| Formula | Symmetry | Functional | Remark | Result |
|---|---|---|---|---|
| NiIn3O6 | #73 | r2SCAN+U | - | volume 12.2 Å³/atom |
| SrScRhS4 | #11 | r2SCAN | - | energy of formation -1.69 eV/atom |
| Ba3CaH7 | #63 | derived from the RPA on the volume (on r2SCAN's orbitals) | - | density by the RPA 3.44 g/cm³ |
| CrSn2O6 | P-421m | r2SCAN+U+rVV10 | the magnetic order is undecided | largest atomic moment 2.00 μB; magnetisation 0.23 T; size of the spin polarisation at Fermi level 100 %; lead of parallel spins over the best other order 0.0 meV per magnetic atom |
| Mg2MnNi3 | #166 | r2SCAN | - | net moment 0.71 μB/atom |
| HfNbMn3Zn | P63mc | r2SCAN | - | energy of formation -0.13 eV/atom |
| Ba2Cu5O10 | P2/m | r2SCAN | - | net moment 0.06 μB/atom |
| D022 WNi3 | - | r2SCAN | - | energy of formation -0.04 eV/atom |